First-principles data

PET-OMat-S+D3(BJ) (machine-learned potential) predicts that AgHg2AlSe3S (space group Cm) has a bulk modulus of 50 GPa.

HSE12 gives MgScTi (space group P3m1) a bulk modulus of 65 GPa.

LDA gives ZrSn3S6Se2 (space group R-3m) (at the lattice parameters of TiSn3S6Se2) a calculated smallest direct gap of 0.305 eV.

PBEsol gives HfScNi4Si4 (space group Cmmm) a density of 7.083 g/cm³, a mean distance to the nearest neighbour of 2.371 Å, a lattice constant a of 5.293 Å, a lattice constant b of 9.568 Å, a lattice constant c of 5.283 Å and a mean distance from Sc to its 16 nearest neighbours of 2.961 Å.

PBEsol gives SiSn (space group P6_3mc) ((0001) in-plane biaxial strain of -2%) an energy relative to the unstrained cell of 10.04 meV/atom and a mean in-plane stress, positive in tension of -3.075 GPa.

HSE06 gives LuInSe2 (space group Cm) a formation energy of -1.40 eV per atom.

LDA gives double perovskite Sr2AlTaO6 (space group Fm-3m) (+2.4% [001] uniaxial strain, lateral dimensions fixed) a lowest optical phonon at the zone centre (negative if imaginary) of -78.43 cm⁻¹.

DD-r²SCANH predicts that Cs2HfBr6 (space group Fm-3m) (on the lattice of Cs2HfI6) has a calculated band gap of 6.55 eV.

r2SCAN gives MgCd5Te6 (space group R3) a volume of 35.0 Å³ per atom.

r²SCAN+D3(BJ)-ATM gives MgB2C2 (space group Pnnm) (+1.8% shear strain between [010] and [001]) a static dielectric constant of 11.9.

MACE-MPA-0 (machine-learned potential) predicts that Li2ScO6Cl (space group R-3) has a formation energy of -1.18 eV per atom.

PET-OMat-S (machine-learned potential) gives BaZn4La (space group F-43m) a longitudinal speed of sound in a polycrystal of 3.050 km/s, a transverse speed of sound in a polycrystal of 1.570 km/s and an elastic Debye temperature of 183.7 K.

HSE12s predicts that rhombohedral Sb ((10-10) in-plane biaxial strain of -3%) has a lowest optical phonon at the zone centre (negative if imaginary) of 99.65 cm⁻¹.

PBEsol+D3 predicts that Mg4SeTe3 (space group R3m) ((0001) in-plane biaxial strain of -0.8%) has an energy relative to the unstrained cell of 0.817 meV/atom and a mean in-plane stress, positive in tension of -0.534 GPa.

HSE06 predicts that RbInO2 (space group R-3m) (+3% [0001] uniaxial strain, lateral dimensions fixed) has a calculated smallest direct gap of 3.572 eV.

HSE12 gives FeRuRhGe (space group F-43m) a bulk modulus of 244 GPa.

PBEsol predicts that Hg3Ga3SbAs2Te3 (space group Cm) (remark: doubtful: it relaxed to a cell whose proportions differ from the given one's by over 8%) has a formation energy of -0.14 eV per atom.

N12 gives Hf2ZrNi4Sb4 (space group I-42m) a formation energy of -0.66 eV per atom.

r²SCAN+rVV10 gives ZnHgWO4 (space group Cc) a hole mass (harmonic mean over directions) of 0.719 m_e and an energy of mixing from Zn2WO4 and Hg2WO4 in the C2/c structure of -102.5 meV/atom.

WC gives LaYAg2 (space group Fm-3m) a density of states within about 0.2 eV of the Fermi level of 0.879 states/eV per atom and a mean Fermi velocity of 3.353 10⁵ m/s.

HISS gives Sc5Co4Ni (space group P4/mmm) (uniaxial strain ε = +2.4% along [100]) a density of states within about 0.2 eV of the Fermi level of 0.319 states/eV per atom, a spin polarisation near the Fermi level of 18.02 %, a largest spin moment on one atom of 1.585 μB, an energy relative to the unstrained cell of 4.661 meV/atom and a uniaxial stress, positive in tension of 3.584 GPa.

PBEsol predicts that YPt2Li (space group I4/mmm) (on the lattice of YPt2Cu) has a phonon-limited resistivity at 300 K of 18.3 μΩ cm.

PBEsol predicts that MgCuZn2 (space group I-4m2) has a resistivity times mean free path, ρλ (mean over directions) of 9.115 10⁻¹⁶ Ω m², a resistivity times mean free path, ρλ (in the basal plane) of 9.646 10⁻¹⁶ Ω m², a resistivity times mean free path, ρλ (along c) of 8.210 10⁻¹⁶ Ω m², a Poisson's ratio (Hill average) of 0.391, a longitudinal speed of sound in a polycrystal of 4.195 km/s and a transverse speed of sound in a polycrystal of 1.776 km/s.

LDA gives In2TaNbO8 (space group P2) a formation energy of -2.69 eV per atom.